First-principles data

NiSc$_{2}$GeO$_{6}$ (R3) | r²SCAN+U | energy above hull: 67 meV/atom | density: 4.99 g/cm³
C$_{9}$H$_{15}$GdO$_{12}$ (Cc) | HSE06 | theoretical least direct gap: 4.20 eV
SrMoON$_{2}$ (P2$_{1}$/c) | r2SCAN | energy above hull: 6 meV/atom | cohesive energy: 5.43 eV/atom | density: 5.74 g/cm³
PbBi$_{6}$O$_{4}$(PO$_{4}$)$_{4}$ (P$\bar{1}$) | r²SCAN with spin–orbit coupling | r2SCAN gap with the coupling: 3.40 eV
LiYPtGe$_{2}$ (I$\bar{4}$m2) | r2SCAN | states at the Fermi level: 0.29 per eV per atom
Pd$_{8}$As$_{2}$Te (C2/m) | r2SCAN | interband ε2 (0.5 eV): 80 | interband ε2 (0.75 eV): 57 | interband ε2 (1 eV): 40 | interband ε2 (1.25 eV): 30 | interband ε2 (1.5 eV): 24 | interband ε2 (2 eV): 14
MgRuSi (Fmmm) | r2SCAN | interband ε2 (0.5 eV): 51 | interband ε2 (0.75 eV): 43 | interband ε2 (1 eV): 13 | interband ε2 (1.25 eV): 7.1 | interband ε2 (1.5 eV): 7.5 | interband ε2 (2 eV): 8.1
HfNi$_{5}$ (Cmmm) | r2SCAN | net spin moment (with spin-orbit coupling): 1.04 μB per formula unit
V3WAl (P-1) | r2SCAN | mean Bader basin volume (V): 12.4 Å³ | mean Bader basin volume (W): 19.4 Å³ | mean Bader basin volume (Al): 14.4 Å³
Pr$_{3}$RuO$_{7}$ (Amm2) | r2SCAN | elastic constant (C44): 71.7 GPa | elastic constant (C55): 53.4 GPa | elastic constant (C66): 86.7 GPa
C$_{4}$H$_{4}$CdN$_{4}$O$_{6}$ (P2$_{1}$/c) | r²SCAN+rVV10 shifted to the HSE06 gap | refractive index at long wavelengths: 1.71 | electronic permittivity: 2.92 | refractive index at 589 nm: 1.74 | birefringence at long wavelengths: 0.141 | birefringence at 589 nm: 0.152 | Abbe number: 33
Ta$_{4}$V$_{3}$ (P6/mmm) | r2SCAN | shear modulus: 60.2 GPa | Young's modulus: 164 GPa | Poisson ratio: 0.37 | density: 12.9 g/cm³ | hydrostatic bulk modulus: 204 GPa | universal anisotropy index: 0.31
LaTa$_{2}$Fe$_{9}$ (R$\bar{3}$m) | r2SCAN | states at the Fermi level per eV per atom of its element (La 5d): 0.31 | states at the Fermi level per eV per atom of its element (La 4f): 0.052 | states at the Fermi level per eV per atom of its element (Ta 5d): 0.79 | states at the Fermi level per eV per atom of its element (Fe 3d): 0.49
BaBiBSe$_{4}$ (P2$_{1}$/m) | r²SCAN shifted to the HSE06 gap with spin–orbit coupling | refractive index at long wavelengths: 3.09 | electronic permittivity: 9.52 | refractive index at 589 nm: 3.98 | birefringence at long wavelengths: 0.090 | birefringence at 589 nm: 0.381 | onset of direct absorption at 1 per μm: 1.73 eV
FeRhPd6 (P4/mmm) | r2SCAN | resistivity times mean free path along worst axis: 10.5 ×10⁻¹⁶ Ω m² | spin polarisation of current: 35 %
PdPt$_{5}$ (Cmmm) | r2SCAN | field gradient Vzz (Pd): -1.17 ×10²¹ V/m² | field gradient's asymmetry (Pd): 0.88 | quadrupole coupling size (Pd): 18.7 MHz | highest NQR line (Pd): 5.05 MHz